Computed values

Q: What does PET-OMat-S (machine-learned potential) give for monoclinic Re₂SiGe (100) in P2₁, no. 4 (9.7 Å slab)?
A: The specific surface energy is 1.7 J/m2.

Task: estimate the r2SCAN result for rh-In₂O₃ (0001) (9.7 Å slab) (remark: doubtful: it includes the strain energy of another functional's geometry).
Answer: specific surface energy 1.3 J/m2

Task: estimate the MACE-MPA-0 (machine-learned potential) result for the (001) surface of KNaTe in Pnma (13.9 Å film).
Answer: specific surface energy 0.3 J/m2

Q: What does PBEsol give for tetragonal AlGaN₂ (110) in P4/mmm, no. 123 (4.1 Å slab)?
A: The specific surface energy is 1.2 J/m2.

Task: estimate the PET-OMat-S (machine-learned potential) result for rhombohedral Ag₆Au (112̄0) in R3̄, no. 148 (7.6 Å slab).
Answer: specific surface energy 0.8 J/m2

Q: What does SevenNet-0 (machine-learned potential) give for the (11-20) surface of Cd2SeTe in P3m1 (9.1 Å film)?
A: The specific surface energy is 0.1 J/m2.

Task: estimate the EAM (force field) result for tetragonal Co₄Fe (110) in I4/mmm, no. 139 (6.9 Å slab).
Answer: specific surface energy 2.0 J/m2

Task: estimate the MACE-MPA-0 (machine-learned potential) result for the (11-20) surface of CaEu in P-6m2 (7.8 Å film).
Answer: specific surface energy 0.4 J/m2

Task: estimate the PBE result for the (11-20) surface of CsKPtCl3Br3 in R3m (3.7 Å film).
Answer: specific surface energy 0.1 J/m2

Task: estimate the PBE result for trigonal AlBNP (112̄0) in P3m1, no. 156 (7.9 Å slab).
Answer: specific surface energy 1.2 J/m2

Task: estimate the PBEsol result for the (010) surface of TiIrSi2 in P21/m (4.0 Å film).
Answer: specific surface energy 1.7 J/m2

Q: What does PBE give for trigonal Te (101̄1) (11.6 Å slab) (remark: doubtful: it includes the strain energy of another functional's geometry)?
A: The specific surface energy is 0.3 J/m2.

Q: What does PBEsol give for the (100) surface of Te8Se in C2 (14.8 Å film)?
A: The specific surface energy is 0.2 J/m2.

Q: What does r2SCAN give for fluorite-type TiH₂ (110) (7.7 Å slab) (remark: doubtful: it includes the strain energy of another functional's geometry)?
A: The specific surface energy is 1.7 J/m2.

Q: What does PBE give for tetragonal AuCoMoTi (110) in P4mm, no. 99 (4.5 Å slab)?
A: The specific surface energy is 1.7 J/m2.

Task: estimate the PET-OMAD-S (machine-learned potential) result for tetragonal CrCaO₄ (110) in I4₁/amd, no. 141 (10.4 Å slab).
Answer: specific surface energy 0.5 J/m2